Simulation summary

B2 CoFe, -2% (111) biaxial strain by r2SCAN -> total magnetic moment per atom 2.39 μB per atom; vs experiment: unstrained CoFe (Pm-3m): saturation moment per atom = 2.5 μB (0 K)
orthorhombic Zr$_3$In (Pmmm) by optB86b-vdW -> mean density of states in a window of roughly ±0.2 eV centred on E$_F$ 1.186 states/eV per atom
rhombohedral CaMg$_2$P$_2$O$_8$ (R$\bar{3}$) by PBEsol -> G$_{Hill}$ 48.77 GPa, isotropic Young's modulus in the Voigt–Reuss–Hill (VRH) scheme 122.7 GPa, elastic stiffness constant C$_{11}$ 211.3 GPa, elastic stiffness constant C$_{12}$ 86.69 GPa, elastic stiffness constant C$_{13}$ 48.01 GPa
orthorhombic SbPO$_4$ (Cmcm) by G0W0+BSE -> E$_b$^exc of the direct-exciton ground state 0.779 eV, E$_{opt}$ (first bright exciton) 4.802 eV, BSE refractive index at 589 nm 2.030
tetragonal Zr$_2$Ge (I4/mcm) by r2SCAN+SOC -> mean atomic volume 20.0 A^3/atom
MoSi2-type Au$_2$Al by OFR2 -> mean density of states in a window of roughly ±0.2 eV centred on E$_F$ 0.237 states/eV per atom, mean Fermi velocity ⟨v$_F$⟩ 11.62 10⁵ m/s
Mg3ZnSe4 (Amm2), -2% biaxial strain in the (010) plane by optPBE-vdW -> theoretical minimum vertical band gap 2.098 eV
rutile SnO$_2$, +1.5% biaxial strain in (100), no Poisson relaxation by HISS -> lowest Γ-point phonon frequency excluding acoustic modes (imaginary reported as negative) 157.7 1/cm
rhombohedral InAl$_2$BP$_4$ (R3m), under 8 GPa pressure by HSE06 -> theoretical minimum vertical band gap 0.950 eV
LiCaZrAu (F-43m) by SCAN+rVV10 -> mean atomic volume 20.8 A^3/atom
rhombohedral GaAuBi$_2$ (R3m) by HSE06 (remark: without LO-TO splitting) -> highest optical phonon frequency at Γ 184 1/cm
Rb2SnCl4Br2 (I4/mmm) by r2SCAN -> theoretical density 3.502 g/cm^3, mean nearest-neighbour distance 2.760 Å, cell parameter a 7.350 Å, c lattice constant 10.38 Å, average nearest-neighbor distance at the 6-coordinate Sn site 2.506 Å
SrAgSn (Imm2) by SCAN (remark: doubtful: it includes the strain energy of another functional's geometry) -> enthalpy of formation -0.63 eV/atom
hexagonal La$_2$Ni$_2$GeSi (P$\bar{6}$m2) by PET-OMat-S (machine-learned potential) -> bulk modulus B$_0$ 85 GPa
B2 MnRh, +2.4% (110) biaxial strain by r2SCAN (remark: without LO-TO splitting) -> highest optical phonon frequency at Γ 235 1/cm
NaCuS (P-6m2) by RPA@r2SCAN -> enthalpy of formation -0.87 eV/atom